DFT results

compound & space group & case & functional & result \\
\hline
NiCo$_5$(001) slab & P2/m & 18.0 Å thick & PBEsol & specific surface energy 2.58 J/m² \\
MoNbCN & P3m1 & neutral nitrogen-site vacancy, 36-atom supercell, referenced to the pure elements & PET-OMat-S (machine-learned potential) & E$_f$ 2.21 eV \\